| Compound | Symmetry | Functional | Incompressibility [GPa] |
|---|---|---|---|
| TaZrSi | No. 62 | r2SCAN meta-GGA | 171 |
| CdPtY₄ | No. 216 | r2SCAN meta-GGA | 63 |
| Mo₂Sr₅N₇ | No. 2 | r2SCAN meta-GGA | 71 |
| Tl₆IO₁₂ | No. 148 | r2SCAN meta-GGA | 126 |
| Mg₆SeS₅ | No. 12 | r2SCAN meta-GGA | 77 |
| GaTi₅Sb₃ | No. 193 | r2SCAN meta-GGA | 124 |
| Al₅Te₄Se₄ | No. 216 | r2SCAN meta-GGA | 42 |
| CoNb₄Si | No. 124 | DFT (PBEsol) | 205 |
| Mo₅Nb₃ | No. 229 | r2SCAN meta-GGA | 238 |
| Er₂O₂Te | No. 139 | r2SCAN meta-GGA | 92 |
| PtYGe | No. 62 | r2SCAN meta-GGA | 131 |
| phosphorus pentaselenide | No. 14 | r²SCAN+rVV10 | 14 |
| V₂CoZn₂O₈ | No. 64 | r²SCAN+U | 133 |
| Dy₂CO | No. 141 | r2SCAN meta-GGA | 145 |
| GaCuY₂Ge₂ | No. 44 | r2SCAN meta-GGA | 94 |
| CoOs3 | Pm-3m | r2SCAN meta-GGA | 386 |